Computed values

| Compound | Space group | Case | Functional | Remark | Theoretical E_gap [eV] |
|---|---|---|---|---|---|
| Ca₀.₅Ba₀.₅F₂ | Pnma, orthorhombic | configurationally random alloy | HSE06 | The cell didn't keep the structure that is given, since its atoms lie 0.36 Å (rms) from their sites, so its values are those of a distorted form | 8.92 |